Calculated properties

* cubic SrTiO3(100)/tetragonal CaHCl(001): r2SCAN+rVV10 with HSE06 band edges Ev(film) - Ev(substrate) 0.854 eV, Ec(film) - Ec(substrate) -0.732 eV